DFT results

The V_Al–C_Al complex in sapphire (Al2O3) (charge -1, spin 1/2, about C1 symmetry, nucleus: Al with 6 O at 1.83 to 1.98 Å, 1.93 Å from the atom with the most spin) was studied in PBEsol on HSE06 geometries, where its quadrupole coupling eQVzz/h of ²⁷Al equals 7.57 MHz and its net spin on the atom (in its Voronoi cell) equals -0.003 electrons.
Interstitial O in wurtzite AlN (P63mc) (charge -1, spin 1/2, about Cs symmetry, nucleus: Al with 1 O at 1.73 Å and 3 N at 1.88 Å, 3.14 Å from the atom with the most spin) was studied in DD-PBE0 on HSE06 geometries (remark: this charge is never the stable one), where its quadrupole coupling eQVzz/h of ²⁷Al equals 11.0 MHz and its net spin on the atom (in its Voronoi cell) equals 0.000 electrons.